Computed values

Q: What does r²SCAN+rVV10 give for a free-standing (101) film of 6 cation layers cut from rutile (P42/mnm) TiO2 (in-plane lattice relaxed, with areas as cut, bare) (remark: not checked against measurements)?
A: The mean cation Bader charge in cation layer 1 (counted from the surface, mean of both faces) is 2.29 e, the mean cation Bader charge in cation layer 2 (counted from the surface, mean of both faces) is 2.35 e and the mean cation Bader charge in cation layer 3 (counted from the surface, mean of both faces) is 2.36 e.

Task: estimate the r²SCAN + spin-orbit coupling result for orthorhombic Ge2Sc (Cmcm) (after r2SCAN structural relaxation, unit cell with c < a < b).
Answer: product ρλ of resistivity and mean free path (constant mean free path, along a) 13.0 ×10⁻¹⁶ Ω m², product ρλ of resistivity and mean free path (constant mean free path, along b) 19.5 ×10⁻¹⁶ Ω m², product ρλ of resistivity and mean free path (constant mean free path, along c) 9.60 ×10⁻¹⁶ Ω m² and product ρλ of resistivity and mean free path (constant mean free path, from the conductivity's mean over directions) 12.9 ×10⁻¹⁶ Ω m²

Task: estimate the RPBE ΔSCF on r²SCAN+rVV10 geometries result for a Mg atom (bonded to 4 C, and to 4 Cu of the surface) of intact adsorbed MgCp2 on bare Cu(111) (coverage 1.14 per nm²) (remark: its lab check passed, but had no case like this; partly dissociated, with a bond stretched by over 18%; its calibration, in a metal, may not carry over; at best metastable, as a reacted form is lower).
Answer: core-level Mg 2p3/2 binding energy (from the Fermi level, calibrated to one measured line) 50.01 eV

Task: estimate the HSE06 on r²SCAN+rVV10 geometries result for La in place of Hf at the 180° domain wall on (100) in polar orthorhombic (Pca21) HfO2 (with the tetragonal pattern reversed and the polar layers in register, charge -1, defect at (0, 0, 0) of the non-polar parent's cell, one defect per 51 Å² of wall) (remark: not checked against measurements; uncorrected for its images' field, which can attract the wall).
Answer: binding energy to the wall (positive if they attract) 0.427 eV and size of its energy difference between the two domains 0.003 eV

Task: estimate the r²SCAN+rVV10 result for the reaction Y* + 3 F* + 2 CH4(g) → Y vacancy + YF(CH3)2(g) + 2 HF(g) at a top Y atom (originally bonded to 8 F) on YF3(010) (1.66 nm² cell) (remark: this method missed its lab check on which materials etch).
Answer: overall reaction energy per atom removed 12.06 eV

Task: estimate the ωB97X-D3(BJ) result for gaseous MgH(iPr)⁻ (doublet, anion of: hydrido(isopropyl)magnesium).
Answer: Hirshfeld charge on the Mg atom -0.13 e, Hirshfeld charge on the lone H on the central Mg -0.32 e, Hirshfeld charge on the isopropyl ligand -0.55 e, Hirshfeld spin population on the Mg atom 0.82, Hirshfeld spin population on the lone H on the central Mg 0.05 and Hirshfeld spin population on the isopropyl ligand 0.13

Task: estimate the ωB97M-V//ωB97X-D3(BJ) result for the gas-phase protolysis Rh(Me-amd)(CO)2 + CH3OH → Rh(CH3O)(CO)2 + HMe-amd (HMe-amd: N,N'-dimethylacetamidine, Me-amd: N,N'-dimethylacetamidinate) (remark: this method missed its lab check on transition metals' reaction enthalpies).
Answer: reaction enthalpy at 298 K 125.2 kJ/mol, Gibbs energy of reaction at 100 °C and 1 bar 111.6 kJ/mol, Gibbs energy of reaction at 200 °C and 1 bar 107.5 kJ/mol, Gibbs energy of reaction at 300 °C and 1 bar 103.3 kJ/mol and Gibbs energy of reaction at 400 °C and 1 bar 99.0 kJ/mol

Task: estimate the HSE06 on r²SCAN+rVV10 geometries result for the 180° domain wall on (11-20) in wurtzite BeO (the armchair inversion boundary) (remark: not checked against measurements).
Answer: wall energy 236.9 mJ/m² and barrier for the whole wall to move one step 296.6 mJ/m²

Task: estimate the ωB97M-V/SMD//B3LYP-D4 result for the oxidation of the Ge–Ge bond in the germanium cluster model GeF3–GeH3 by peracetic acid in aqueous solution (1 M etchant, +3 explicit H2O, multi-step oxidation) (remark: this method missed its lab check; the change with temperature is unreliable; B3LYP-D4 and ωB97M-V disagree, so the saddle may be misplaced; ωB97M-V's barriers for Ge and SiGe are far above those from measured etch rates).
Answer: Gibbs energy barrier at 80 °C (largest rise from the reactants or any minimum reached first) 87.2 kJ/mol and log10 of the Eyring rate per bond in s⁻¹ (80 °C, 1 mol/L of etchant) 0.0

Task: estimate the r²SCAN+rVV10//rev-vdW-DF2 result for CH3CH(CH2)CH3 adsorbed on Al/Rh-terminated RhAl(110) (1.01 nm² surface supercell) (remark: not checked against measurements; a forced packing, past saturation).
Answer: mean formation energy per adsorbate (6.9 per nm², against CH4(g) and H2(g)) 4.02 eV

Task: estimate the transition-state theory on optB88-vdW//r²SCAN+rVV10 result for HfCl4 adsorbed on a full inhibitor layer of butanal (bound by butanal → C4H7O* + ½ H2; 5.9 per nm²) on bare (110) face of molybdenum (1.54 nm² slab cell, gas phase at 10 Pa) (remark: not checked against measurements; with estimated vibrations).
Answer: log10 of the equilibrium fractional coverage by the intact molecule, ignoring reactions (250 °C) -7.6

Q: What does transition-state theory on rev-vdW-DF2//r²SCAN+rVV10 give for the reaction O-H* + HfCl4 → O-HfCl3* + HCl at a full inhibitor layer of butylphosphonic acid (bound by BuPO3H2 + OH* → PC4H10O3* + H2O; 4.5 per nm²), less one molecule per cell, on hydroxylated monoclinic ZrO2(-111), with 4.5 bridging OH per nm² (1.33 nm² cell, gas at 10 Pa) (remark: not checked against measurements; from a constrained structure, not a true saddle; the reference layer relaxed to a lower form; the true top may be higher; with estimated vibrations)?
A: The log10 of the rate constant of the reaction from the adsorbed state in s⁻¹ (250 °C) is 3.5.

Task: estimate the ωB97M-V//ωB97X-D3(BJ) result for the gas-phase dissociative ionization e⁻ + SiH2MeCl → SiHMeCl + H⁺ + 2 e⁻ (remark: not checked against measurements).
Answer: thermochemical threshold energy at 0 K 17.41 eV

Q: What does RPBE-D3//r²SCAN+rVV10 give for NiCp2 adsorbed on fluorinated α-Al2O3(0001), with 15.3 bridging F per nm² (coverage 0.73 per nm², intact) (remark: not checked against measurements)?
A: The adsorption energy (negative if bound) is -0.42 eV.

Task: estimate the DFT-r2SCAN result for a Zn atom (bonded to 3 O; to 4 O without the defect; 2.62 Å from the defect) at an O vacancy (charge 0; the missing O was bonded to 2 In and 2 Zn; nearest metals In at 1.7 Å, In at 2.2 Å, Zn at 2.2 Å, Zn at 2.6 Å and In at 3.4 Å) in amorphous 4:2:3 indium-gallium-zinc oxide (remark: such values missed their lab check; a learned potential made the glass).
Answer: quadrupole coupling C_Q of ⁶⁷Zn 54.8 MHz and field-gradient asymmetry η 0.34

Task: estimate the DFT-r2SCAN result for Sb_Ga in cubic AsGa (in the q = +2 charge state).
Answer: displacement of Sb from the lattice site 0.01 Å

Q: What does HSE06 (partly with r²SCAN force constants) + T-matrix and Boltzmann transport give for B on Ga's site in zinc-blende GaP (F-43m) (neutral, 1e20 defects/cm³) (remark: the same calculation in r2SCAN missed its lab check)?
A: The lattice thermal conductivity at 200 K is 90.7 W/(m K), the lattice thermal conductivity at 400 K is 49.9 W/(m K) and the lattice thermal conductivity at 600 K is 34.4 W/(m K).

Task: estimate the DFT-HSE06 result for Al on N's site in wurtzite AlN (P63mc) (charge +3, spin 1/2, about C1 symmetry, nucleus: Al with 2 N at 2.00 to 2.08 Å and 4 Al at 2.31 to 2.61 Å, part of the defect and with the most spin) (remark: this charge is never the stable one; the isotropic part lacks core polarization).
Answer: isotropic ²⁷Al hyperfine coupling a 135 MHz and axial ²⁷Al hyperfine coupling b (A∥ = a + 2b) 54.5 MHz

Q: What does r²SCAN-D4/SMD//B3LYP-D4 give for the reaction in water in which HO2⁻ oxidizes the Ge-H bond of Ge(SiH3)3-H (a molecular model of SiGe) (one-step oxidation, [etchant] = 1 M, 3 extra explicit H2O) (remark: this method missed its lab check; ωB97M-V's barriers for Ge and SiGe are far above those from measured etch rates)?
A: The Gibbs energy barrier at 25 °C (largest rise from the reactants or any minimum reached first) is 65.7 kJ/mol and the log10 of the Eyring rate per bond in s⁻¹ (25 °C, 1 mol/L of etchant) is 1.3.

Task: estimate the HSE06 on r²SCAN geometries result for an O atom (bonded to 2 In and 1 Ga; 3.32 Å from the defect) at an O vacancy (charge 0; the missing O was bonded to 2 In and 2 Zn; nearest metals Zn at 1.6 Å, Zn at 1.9 Å, In at 2.1 Å, In at 2.5 Å and Ga at 3.4 Å) in amorphous 2:1:1 indium-gallium-zinc oxide (remark: such values missed their lab check; a learned potential made the glass).
Answer: quadrupole coupling C_Q of ¹⁷O 5.23 MHz

Q: What does r²SCAN+rVV10 give for the band of the umbrella of SiH3 bonded to Ge (one mode per cell) at the reacting site after the step SiH3CH3(g) → SiH3* + CH3* (at the two atoms of one dimer (bare Ge and bare Ge)) on otherwise H-passivated Si(001)-(2×1) surface (2.4 nm² supercell) (remark: not checked against measurements; this method's intensities are noisy on Si and Ge, and weak ones by twofold or more; the product may have lower forms)?
A: The infrared intensity (per cell, field normal to the surface) is 130 km/mol.

Task: estimate the transition-state theory with Eckart tunneling on ωB97M-V//ωB97X-D3(BJ) result for Nb(CH3)3Cl2 + SiH4 → Nb(SiH3)(CH3)2Cl2 + CH4 (silylation, gas phase) (remark: not checked against measurements).
Answer: log10 of the reaction probability per collision (100 °C, high-pressure limit) -20.3, log10 of the reaction probability per collision (200 °C, high-pressure limit) -17.0, log10 of the reaction probability per collision (300 °C, high-pressure limit) -14.7 and log10 of the reaction probability per collision (400 °C, high-pressure limit) -13.1

Task: estimate the HSE06 on r²SCAN geometries result for an O atom (bonded to 1 In and 3 Zn; 2.65 Å from the defect) at an O vacancy holding one H (charge +1; as H on metal; the missing O was bonded to 1 In and 3 Zn; nearest metals Zn at 1.9 Å, Zn at 2.0 Å, In at 2.0 Å, Zn at 2.8 Å and Zn at 3.3 Å) in InGaZnO4 (amorphous) (remark: such values missed their lab check; a learned potential made the glass; includes a lasting rearrangement of the glass; the sign means little, as η is near 1).
Answer: quadrupole coupling C_Q of ¹⁷O -1.57 MHz

Q: What does DFT-r2SCAN give for cleavage fracture on a (111) plane decorated with Co_Al substitutional defects in cubic Al (Fm-3m) (1 Co per 4 primitive in-plane unit cells (planar density 3.63 × 10¹⁴ cm⁻²), electrically neutral cell, fracture plane between layers initially 2.30 Å apart)?
A: The largest atomic magnetic moment (at a rigid opening of 2.2 Å) is 1.50 μB and the largest atomic magnetic moment (rigidly separated, far apart) is 1.51 μB.